Simulation summary

| Crystal | Case | Theory | Remark | Result |
|---|---|---|---|---|
| dissociation of adsorbed CH₃CH₂OH into CH₃CH₂O* and H* on Ru(0001) bearing 1.3 1,5-cyclooctadiene per nm² | 1.59 nm² cell, cod: 1,5-cyclooctadiene | harmonic transition-state theory on rev-vdW-DF2 | this method missed its lab check on clean surfaces' barriers | base-10 logarithm of the forward reaction rate constant in s⁻¹ at 200 °C 8.7; base-10 logarithm of the forward reaction rate constant in s⁻¹ at 300 °C 9.4; base-10 logarithm of the forward reaction rate constant in s⁻¹ at 400 °C 9.8; log10 of the site-normalized backward rate constant in s⁻¹ at unit coverages, 300 °C 2.8 |
| reaction MoO2(acac)2* → MoO2(CH3C(O)CHC(CH2)O)(acac)* + H* on Mo(321) precovered with 5.4 CH3 per nm² | 1.67 nm² cell, acac: acetylacetonate | harmonic transition-state theory on r²SCAN+rVV10//rev-vdW-DF2 | the same calculation in rev-vdW-DF2 missed its lab check on clean surfaces' barriers; the layer rearranges into a higher form than its reference, and a lower one may exist; a stray imaginary mode, so a lower structure may lie near; the search may have missed a lower arrangement of the layer; may be too fast, as any rise to the separated fragments isn't counted | base-10 logarithm of the forward reaction rate constant in s⁻¹ at 200 °C 8.0; base-10 logarithm of the forward reaction rate constant in s⁻¹ at 300 °C 9.1; base-10 logarithm of the forward reaction rate constant in s⁻¹ at 400 °C 9.8 |
| reaction Ir(EtCp)(cod)* → Ir(EtCp)* + cod* on Ir(211) precovered with 7.7 NH per nm² | 1.82 nm² cell, cod: 1,5-cyclooctadiene | harmonic transition-state theory on optB88-vdW//rev-vdW-DF2 | the same calculation in rev-vdW-DF2 missed its lab check on clean surfaces' barriers; an adsorbed state may be short-lived; the path may rise further; only an estimate, as no saddle converged; may be too fast, as any rise to the separated fragments isn't counted | base-10 logarithm of the forward reaction rate constant in s⁻¹ at 200 °C -10.4; base-10 logarithm of the forward reaction rate constant in s⁻¹ at 300 °C -6.3; base-10 logarithm of the forward reaction rate constant in s⁻¹ at 400 °C -3.4 |
| reaction Cu(hfac)(cod)* → Cu(hfac)* + cod* on Al-terminated θ-CuAl2(001) precovered with 21.9 Cu per nm² | 1.83 nm² cell, cod: 1,5-cyclooctadiene, hfac: hexafluoroacetylacetonate | harmonic transition-state theory on rev-vdW-DF2 | this method missed its lab check on clean surfaces' barriers; the surface itself rearranges; the layer rearranges into a lower form than its reference; an adsorbed state may be short-lived; it may split as it lands; the barrier may be far too high, as the path may not begin at the reactant's lowest pose; counts from the reactant's rearranged layer; the top may be too high, as its layer is in a higher form than the reactant's; the layer is metastable; only an estimate, as no saddle converged; may be too fast, as any rise to the separated fragments isn't counted | base-10 logarithm of the forward reaction rate constant in s⁻¹ at 200 °C 7.9; base-10 logarithm of the forward reaction rate constant in s⁻¹ at 300 °C 8.7; base-10 logarithm of the forward reaction rate constant in s⁻¹ at 400 °C 9.2 |
| reaction HfHCpCl2* → HfCpCl2* + H* on Hf/N-terminated HfN(100) | - | harmonic transition-state theory on RPBE//rev-vdW-DF2 | - | base-10 logarithm of the forward reaction rate constant in s⁻¹ at 200 °C 3.5; base-10 logarithm of the forward reaction rate constant in s⁻¹ at 300 °C 5.2; base-10 logarithm of the forward reaction rate constant in s⁻¹ at 400 °C 6.5; log10 of the site-normalized backward rate constant in s⁻¹ at unit coverages, 300 °C 9.1 |
| the reaction Rh(hfac)(CO)2* → Rh(CO)2* + hfac* on Rh(111) precovered with 4.5 C2H5 per nm² | 1.57 nm² cell, hfac: hexafluoroacetylacetonate | harmonic transition-state theory on optB88-vdW//rev-vdW-DF2 | the same calculation in rev-vdW-DF2 missed its lab check on clean surfaces' barriers; may be too fast, as any rise to the separated fragments isn't counted | base-10 logarithm of the forward reaction rate constant in s⁻¹ at 200 °C -9.8; base-10 logarithm of the forward reaction rate constant in s⁻¹ at 300 °C -6.0; base-10 logarithm of the forward reaction rate constant in s⁻¹ at 400 °C -3.4; log₁₀ of the reaction probability per gas-surface collision at 300 °C, without blocking by the layer -4.4 |
| the reaction Al(CH3)3* → Al(CH3)2* + CH3* on Al/Ni-terminated NiAl(110) precovered with 3.0 (EtCp) per nm² | 1.64 nm² cell | harmonic transition-state theory on rev-vdW-DF2 | this method missed its lab check on clean surfaces' barriers; it may split as it lands; the saddle has no imaginary mode on a rigid slab; the layer rearranges into a higher form than its reference, and a lower one may exist | base-10 logarithm of the forward reaction rate constant in s⁻¹ at 200 °C 1.9; base-10 logarithm of the forward reaction rate constant in s⁻¹ at 300 °C 3.6; base-10 logarithm of the forward reaction rate constant in s⁻¹ at 400 °C 4.7 |
| reaction Ru(dmbd)(CO)3* → Ru(dmbd)(CO)2* + CO* on Al/Ru-terminated RuAl(110) | dmbd: 2,3-dimethylbutadiene | harmonic transition-state theory on rev-vdW-DF2 | this method missed its lab check on barriers | base-10 logarithm of the forward reaction rate constant in s⁻¹ at 200 °C 12.4; base-10 logarithm of the forward reaction rate constant in s⁻¹ at 300 °C 12.5; base-10 logarithm of the forward reaction rate constant in s⁻¹ at 400 °C 12.6; log10 of the site-normalized backward rate constant in s⁻¹ at unit coverages, 300 °C -0.2; log₁₀ of the surface reaction probability per collision from the gas phase at 300 °C 0.0 |
| MoI₄* dissociation into MoI₃* and I* on the Si-terminated (112) surface of tetragonal MoSi₂ with 7.3 preadsorbed H atoms per nm² | 1.24 nm² cell | harmonic transition-state theory on optB88-vdW//rev-vdW-DF2 | the same calculation in rev-vdW-DF2 missed its lab check on clean surfaces' barriers; the surface itself rearranges; the layer rearranges into a higher form than its reference, and a lower one may exist; it may split as it lands; may be too fast, as any rise to the separated fragments isn't counted | base-10 logarithm of the forward reaction rate constant in s⁻¹ at 200 °C 11.7; base-10 logarithm of the forward reaction rate constant in s⁻¹ at 300 °C 11.8; base-10 logarithm of the forward reaction rate constant in s⁻¹ at 400 °C 11.9 |
| Al(N(CH₃)₂)3Cl* → Al(N(CH₃)₂)3* + Cl* step on Al-terminated ZrAl₃(110) in the D0₂₃ (tI16) structure | - | harmonic transition-state theory on RPBE//rev-vdW-DF2 | - | base-10 logarithm of the forward reaction rate constant in s⁻¹ at 200 °C 9.6; base-10 logarithm of the forward reaction rate constant in s⁻¹ at 300 °C 10.4; base-10 logarithm of the forward reaction rate constant in s⁻¹ at 400 °C 11.0; log10 of the site-normalized backward rate constant in s⁻¹ at unit coverages, 300 °C 3.4 |
| CH₂NC* → CH₂* + CN* on Si-terminated Mo₅Si₃(110) | - | harmonic transition-state theory on r²SCAN+rVV10//rev-vdW-DF2 | the same calculation in rev-vdW-DF2 missed its lab check on barriers | base-10 logarithm of the forward reaction rate constant in s⁻¹ at 200 °C 0.8; base-10 logarithm of the forward reaction rate constant in s⁻¹ at 300 °C 2.8; base-10 logarithm of the forward reaction rate constant in s⁻¹ at 400 °C 4.2; log10 of the site-normalized backward rate constant in s⁻¹ at unit coverages, 300 °C -2.7 |
| dissociation of adsorbed CH₂CN into adsorbed CHCN and H on Ni/Si-terminated NiSi(010) (b < a < c setting) | - | harmonic transition-state theory on optB88-vdW//rev-vdW-DF2 | the same calculation in rev-vdW-DF2 missed its lab check on barriers | base-10 logarithm of the forward reaction rate constant in s⁻¹ at 200 °C 2.2; base-10 logarithm of the forward reaction rate constant in s⁻¹ at 300 °C 4.3; base-10 logarithm of the forward reaction rate constant in s⁻¹ at 400 °C 5.8; log10 of the site-normalized backward rate constant in s⁻¹ at unit coverages, 300 °C 6.0 |
| reaction AlH3(N(CH3)3)* → AlH3* + N(CH3)3* on Al-terminated Al3Ti(110) precovered with 3.6 N(CH3)2 per nm² | 1.4 nm² cell | harmonic transition-state theory on optB88-vdW//rev-vdW-DF2 | the same calculation in rev-vdW-DF2 missed its lab check on clean surfaces' barriers; an adsorbed state may be short-lived; it may split as it lands; getting through the layer probably has a higher barrier; no saddle, as the path falls straight to the products; may be too fast, as any rise to the separated fragments isn't counted | base-10 logarithm of the forward reaction rate constant in s⁻¹ at 200 °C 10.3; base-10 logarithm of the forward reaction rate constant in s⁻¹ at 300 °C 10.3; base-10 logarithm of the forward reaction rate constant in s⁻¹ at 400 °C 10.4 |
| cyclo[C(CH₃)(SiI₂)CHCHCHCH]* → (MeCp)* + SiI₂* on the Sc/Si-terminated ScSi(010) surface (c < a < b setting) | - | harmonic transition-state theory on optB88-vdW//rev-vdW-DF2 | the same calculation in rev-vdW-DF2 missed its lab check on barriers; a pose with a barely broken bond is lower; the path may rise further; only an estimate, as no saddle converged; a reactant or product has no intact minimum; further bonds break past the saddle | base-10 logarithm of the forward reaction rate constant in s⁻¹ at 200 °C 8.4; base-10 logarithm of the forward reaction rate constant in s⁻¹ at 300 °C 8.9; base-10 logarithm of the forward reaction rate constant in s⁻¹ at 400 °C 9.3 |
| reaction Al(N(CH3)2)(acac)* → Al(acac)* + N(CH3)2* on Al-terminated Ni2Al3(10-11) | acac: acetylacetonate | harmonic transition-state theory on rev-vdW-DF2 | this method missed its lab check on barriers | base-10 logarithm of the forward reaction rate constant in s⁻¹ at 200 °C 6.8; base-10 logarithm of the forward reaction rate constant in s⁻¹ at 300 °C 8.0; base-10 logarithm of the forward reaction rate constant in s⁻¹ at 400 °C 8.9; log10 of the site-normalized backward rate constant in s⁻¹ at unit coverages, 300 °C 7.8 |